Computed values

DFT (PBEsol) gives Zn<sub>2</sub>AsN<sub>3</sub> in Cmc2<sub>1</sub>, no. 36 (remark: without LO-TO splitting) a highest Γ-point phonon frequency of 790 cm⁻¹.